Calculated properties

HfSiO4 (space group I41/amd), interstitial Co atom, in the lowest form on its migration path by HSE06 (remark: a rival form or path lies close; not checked against measurements) → Ω_rel at q = 0 6.8 Å3
H-decorated V_O near the interface between Al2O3 and GaN(0001), 2.7 Å into the amorphous Al2O3 from interface 1, the Ga face, (0001), of GaN against Al2O3 by HSE06 (remark: one site in one model; the carrier is trapped on other atoms nearby; not checked against measurements) → E_bind of H (isolated-atom reference, positive = stable against loss of the atom), same charge +1 with and without the atom 3.04 eV
zincblende GaAs (space group F-43m), defect pair of a S dopant on an As site and an interstitial H atom, in its lowest form at each charge by DD-r2SCAN (remark: the pair may not be bound) → relaxation volume of the defect with charge +2, electron chemical potential at the VBM 12.5 Å3, relaxation volume of the defect with charge +2, electron chemical potential at the CBM 48.8 Å3, lower bound over defect orientations of the formation energy change per unit tensile biaxial strain in the (001) plane, charge +2, Fermi level at VBM -71 meV/%, max. slope of formation energy vs. (001) biaxial tensile strain across orientational variants of the defect, q = +2, EF = VBM -65 meV/%, minimum ∂E_form/∂ε over orientations, uniaxial tension along [110] with lateral relaxation, charge state +2, Fermi level at Ev -48 meV/%, strain coefficient of the formation energy (tension positive) for uniaxial loading along [110] with free lateral relaxation, most positive over orientations, charge +2, Fermi level at EV -17 meV/%
alpha-Al2O3 (space group R-3c), Bi on Al's site, charge +2, no free-carrier scattering, averaged over directions by HSE06 (partly with r2SCAN force constants) + T-matrix and Boltzmann transport (remark: the same calculation in r2SCAN missed its lab check on dopants that give free carriers; the defect's scattering is probably a little low; may not be converged in the phonon mesh) → lattice thermal conductivity at 300 K for a defect concentration of 1 × 10¹⁷ cm⁻³ 37.3 W/(m K), lattice thermal conductivity (LTC) with 1 × 10^18 defects/cm^3 at T = 300 K 36.9 W/(m K), κ_lat(300 K) at a defect concentration of 1×10¹⁹ cm⁻³ 34.0 W/(m K), phonon thermal conductivity at 300 K and a defect density of 1 × 10²⁰ cm⁻³ 23.7 W/(m K), phononic thermal conductivity at 300 K with 1 × 10²¹ defects per cubic centimetre 9.43 W/(m K)
Ni2Al3 (space group P-3m1), off-center substitutional H at the Al site, the 2d Al site by RPBE (remark: not checked against measurements) → relative formation energy of H (most stable site = 0) under extreme Ni-rich conditions, at which a native defect forms at no energy cost 1.49 eV
α-quartz SiO2, defect pair of a Hf dopant on a Si site and an interstitial K atom, charge +1, atom: Hf with 4 O at 1.91 to 1.97 Å, part of the defect by r2SCAN → ground-state Bader charge of Hf 2.60 e
reactant-side complex along the gas-phase abstraction path from W(CH3)6 + OH to W(CH2)(CH3)5 + H2O, doublet by ωB97X-D3(BJ) → d(C–H) for the bond broken by the reaction 1.10 Å, Mayer bond order of the reaction's scissile C–H bond 0.93, O–H separation for the bond created by the reaction 2.33 Å, O–H Mayer BO (bond made in the reaction) 0.00
amorphous In-Ga-Zn oxide (In:Ga:Zn = 3:1:1), O atom (bonded to 3 In and 1 Zn; 2.82 Å from the defect) at an O vacancy (charge 0; the missing O was bonded to 2 In and 2 Zn; nearest metals In at 1.6 Å, In at 1.8 Å, Zn at 2.3 Å, Zn at 2.5 Å and Zn at 3.2 Å) by r2SCAN (remark: such values missed their lab check; a learned potential made the glass; includes a lasting rearrangement of the glass) → ¹⁷O quadrupolar coupling constant C_Q -3.02 MHz, quadrupole asymmetry parameter η 0.71
PtAl2 (space group Fm-3m), K dopant on a Pt site by r2SCAN (remark: not checked against measurements) → heat of solution of potassium (references: bulk K and bulk Pt) 5.53 eV
splitting of surface-bound SiH2I2 into adsorbed SiH2I and one iodine adatom on the silicon-terminated (112) face of tetragonal WSi2 precovered with 12.9 oxygen atoms per square nanometer, 1.24 nm² cell by harmonic transition-state theory on rev-vdW-DF2 (remark: this method missed its lab check on clean surfaces' barriers; the surface itself rearranges; it may split as it lands; may include a further rebuilding of the surface; only an estimate, as no saddle converged) → log10 k_fwd (s⁻¹) at 200 °C -3.9, log10 k_fwd (s⁻¹) at 300 °C -0.9, log10 k_fwd (s⁻¹) at 400 °C 1.2
the reaction Ru(EtCp)2* + O* → Ru(cyclo[C(CHCH3)CHCHCHCH])(EtCp)* + OH* on Ru(0001) by harmonic transition-state theory on RPBE//rev-vdW-DF2 (remark: an adsorbate's ring lies on the surface, and has nearly left its metal; no saddle, and the path may rise further) → lg(k_rev/s⁻¹) at 300 °C, site-normalised, unit coverages -2.3
4-atom cobalt cluster on the bare (110) surface of rutile TiO2, lowest form found, unreacted with the surface by r2SCAN+rVV10 (remark: this method missed its lab check; depends on the slab's thickness) → E_bind per atom, free-atom reference (positive = stable) 3.25 eV
hydroxylated wurtzite ZnO(0001) with a bridging OH density of 5.6 × 10¹⁴ cm⁻², N atom (in C5H15N2Sn; bonded to 2 C and Sn) of the adsorbed product of the step O-H* + SnMe(NMe2)3 → O-SnMe(NMe2)2* + HNMe2, coverage 0.92 per nm² by PBEsol ΔSCF on r2SCAN+rVV10 geometries (remark: its lab check passed, but had no case like this; the slab has an unscreened polarization field; the slab's own field lowers the top's lines by roughly 0.2 eV against the substrate's; the product may have lower forms) → BE(N 1s) relative to E_vac of the surface prior to adsorption (single-line experimental calibration) 401.06 eV
monoclinic HfO2, defect pair of an In dopant on a Hf site and an In dopant on a Hf site, charge -1, spin 1/2, about C1 symmetry, nucleus: O with 2 Hf at 2.01 to 2.04 Å and 1 In at 2.22 Å, 2.74 Å from the atom with the most spin by r2SCAN on HSE06 geometries (remark: this charge is never the stable one) → ¹⁷O NQCC 0.77 MHz, integrated spin magnetization in the atom's Voronoi volume 0.063 electrons
non-crystalline In–Ga–Zn oxide with [In]:[Ga]:[Zn] = 1:3:6, O atom (bonded to 1 In and 2 Zn at 1.84 to 2.13 Å), defect-free, quenched sample 8 by LAK on r2SCAN geometries (remark: such values missed their lab check; a learned potential made the glass) → ¹⁷O quadrupolar coupling constant C_Q 5.41 MHz
clean (100) surface of silicon with p(2×2) ordering of buckled dimers, Cl atom (in ClMoO2; bonded to Mo) of reacted MoO2Cl2 (split into ClMoO2 (on Si) and Cl (on Si)), coverage 0.85 per nm² by r2SCAN ΔSCF on r2SCAN+rVV10 geometries (remark: its lab check passed, but had no case like this; other products may be lower) → BE(Cl 2p3/2) relative to E_vac of the surface prior to adsorption (single-line experimental calibration) 203.88 eV
Ag impurity in a Σ3 [1-10](112) symmetric tilt boundary of FCC Rh, substituting for Rh, 1.41 solute atoms per nm² by r2SCAN → smallest distance between an silver atom and any rhodium atom 2.69 Å, Bader charge on the silver solute 0.09 e, grain boundary expansion relative to the clean boundary, measured along the boundary normal 0.03 Å
HfZrO4 (space group P21), K dopant on a Hf site, an ordered alloy by r2SCAN with HSE06 band edges (remark: the host's gap may be too narrow; the carriers probably lie mostly on the host's atoms) → (2+/1+) defect level above the top of the valence band 0.81 eV, (2+/1+) defect level below the bottom of the conduction band 4.89 eV, (1+/1−) defect level above the top of the valence band 1.12 eV, (1+/1−) defect level below the bottom of the conduction band 4.58 eV
zinc-blende ZnS (space group F-43m), Re on Zn's site, with chemical potentials relative to the elements of 0 eV for Re and 0 eV for Zn by r2SCAN with HSE06 band edges (remark: the defect may not keep this charge in a larger cell; an unsure finite-size correction; not checked against measurements) → formation energy (charge +4, Fermi level at VBM) 2.28 eV
reaction Ni(CH2CHCH2)Cp(g) + 8 NH3(g) → Ni(s) + 8 HCN(g) + 13 H2(g) by rev-vdW-DF2 (remark: this method missed its lab check, putting depositions too far uphill) → reaction energy from total electronic energies 15.88 eV, free energy change of the reaction at 200 °C, 1 bar of each gas 5.36 eV, free energy change of the reaction at 300 °C, 1 bar of each gas 3.78 eV, free energy change of the reaction at 400 °C, 1 bar of each gas 2.17 eV
amorphous gallium zinc oxide with an atomic Ga:Zn ratio of 1:1, O atom (bonded to 2 Ga and 2 Zn; 2.62 Å from the defect) at interstitial H (charge -1; as a hydroxyl; nearest metals Zn at 2.4 Å, Ga at 2.4 Å, Zn at 2.4 Å, Zn at 2.6 Å and Ga at 3.2 Å) by r2SCAN (remark: such values missed their lab check; a learned potential made the glass; metals trap two of the electrons; includes a lasting rearrangement of the glass) → ¹⁷O quadrupolar coupling constant C_Q -3.27 MHz, quadrupole asymmetry parameter η 0.66
gaseous GeCl2(PH3), name: dichloro(phosphine)germanium by binary-encounter-Bethe (BEB) theory on G0W0 levels//ωB97X-D3(BJ) (remark: this method missed its lab check) → maximum total EI cross section 16.2 Å²
BeO in the flat-layer P6_3/mmc-type hexagonal structure (planarity imposed), 25% of cation sites occupied by Mg, stress-free, one quasi-random Be36Mg12O48 cell by r2SCAN+rVV10 → mean Be charge state from Bader partitioning, positive for electron loss 1.76 e, mean Mg charge state from Bader partitioning, positive for electron loss 1.74 e, mean O charge state from Bader partitioning, positive for electron loss -1.76 e
SiHI2 adsorbed on Si-terminated CoSi2(111) precovered with 3.6 CO per nm², 1.12 nm² cell by RPBE//rev-vdW-DF2 (remark: the same calculation in rev-vdW-DF2 missed its lab check on clean surfaces) → formation energy relative to HI(g), SiH4(g) and H2(g) -1.14 eV
β-Si3N4(0001) with 6.0 NH2/nm² and 6.0 NH/nm², band of the scissor of NH2 bonded to Si (4 modes per cell) at the reacting site before the step N-H* + HfCl4 → N-HfCl3* + HCl, 1.5 nm² cell by r2SCAN+rVV10 (remark: such values missed their lab check in r2SCAN+rVV10) → position of the band's lowest-lying mode in the harmonic approximation 1523 1/cm, highest harmonic frequency in the band 1533 1/cm, harmonic frequency ω seen with the IR field perpendicular to the surface plane 1533 1/cm, harmonic frequency for in-plane polarization 1526 1/cm
gaseous CH2FCHF2, name: 1,1,2-trifluoroethane by binary-encounter-Bethe (BEB) theory on G0W0 levels//ωB97X-D3(BJ) (remark: not checked against measurements) → total cross section for ionization by electron impact at 15 eV 0.127 Å², total cross section for ionization by electron impact at 20 eV 1.11 Å², total cross section for ionization by electron impact at 30 eV 3.57 Å², total cross section for ionization by electron impact at 50 eV 6.28 Å², total cross section for ionization by electron impact at 70 eV 7.38 Å², total cross section for ionization by electron impact at 100 eV 7.84 Å²
polar orthorhombic (Pca21) HfO2 with Ca on 6.25% of the cation sites and W on 6.25% of the cation sites, stress-free, one quasi-random Hf28Ca2W2O64 cell, uniform polarization reversal with the polar and spacer layers swapping roles by r2SCAN+rVV10 (remark: not checked against measurements) → energy of the switched state relative to the initial state, with the dopant sites unchanged -4.0 meV per formula unit, spontaneous polarization Ps (half the switched charge along c) 53.7 μC/cm²
Ge(111) with a single bromine atom chemisorbed on each first-layer germanium atom, etch step (*Ge)3GeBr + H(g) → (*Ge)2GeHBr + *Ge• (H• breaking the Ge-Ge back bond), 1.25 nm² cell by r2SCAN+rVV10 (remark: its k-points omit Γ, so the gap may be too wide) → vacuum-aligned HOMO level of the starting slab -5.82 eV, lowest unoccupied level of the slab relative to the vacuum level before reaction -4.51 eV
interstitial oxygen close to the interface between Al2O3 and Al0.25Ga0.75N(0001), 4.8 Å into the Al0.25Ga0.75N from interface 1, the Ga face, (0001), of Al0.25Ga0.75N against Al2O3, bonded to 2 Al + 2 Ga at charge +2, bonded to 3 Al at charge -2 by HSE06 (remark: one site in one model; the defect moves or rebonds away from this site) → integrated spin density in charge state +1 1 μB, shortest bond distance from the O atom, to a neighbouring Al, charge state +1 1.835 Å, IAO partial charge on O (charge state +1) -0.80 e, largest atomic Hirshfeld spin population, on N, charge state +1 0.52 μB
H-terminated Si0.5Ge0.5(100)-(2×1) with one H per dimer atom, etch step H2O2(g) → H2O (near the surface, with no covalent bond to it) + O (on a further Si and a further Si), with the surface's Si-Si parted (the first reaction of H2O2 near the Si-Ge back bond of (*Ge)2(*GeH)SiH), near the site: one Ge that starts bonded to Si at 2.39, Si at 2.40, Si at 2.44 and Ge at 2.45 Å, 1.22 nm² cell by transition-state theory on rev-vdW-DF2//r2SCAN+rVV10 (remark: r2SCAN+rVV10 missed its lab check on barriers; another bond may react more easily; one random arrangement of the alloy) → log10 of the reaction rate per free site in s⁻¹ from the gas phase at 1 Torr and 25 °C -2.8, log10 of the reaction rate per free site in s⁻¹ from the gas phase at 1 Torr and 250 °C -0.8, log10 of the reaction rate per free site in s⁻¹ from the gas phase at 1 Torr and 600 °C 0.6, log10(k/s⁻¹) for barrier crossing from the adsorbed state at 25 °C 2.9, log10(k/s⁻¹) for barrier crossing from the adsorbed state at 250 °C 6.5, log10(k/s⁻¹) for barrier crossing from the adsorbed state at 600 °C 8.5
clean (100)-oriented TiN surface, Cl atom (bonded to Ti of the surface) of the adsorbed product of the step ZrCl4 → ZrCl3* + Cl*, coverage 0.86 per nm² by RPBE ΔSCF on r2SCAN+rVV10 geometries (remark: its lab check passed, but had no case like this; the product may have lower forms) → Cl 2p3/2 BE (vs. EF, one-point calibration to experiment) 198.05 eV
non-crystalline In–Ga–Zn oxide with [In]:[Ga]:[Zn] = 2:1:1, O atom (bonded to 3 In and 1 Ga; 3.24 Å from the defect) at an O vacancy holding one H (charge +1; as H on metal; the missing O was bonded to 3 In and 1 Zn; nearest metals In at 2.0 Å, Zn at 2.0 Å, In at 2.3 Å, In at 2.4 Å and Ga at 3.2 Å) by r2SCAN (remark: such values missed their lab check; a learned potential made the glass) → ¹⁷O quadrupolar coupling constant C_Q -1.79 MHz, quadrupole asymmetry parameter η 0.44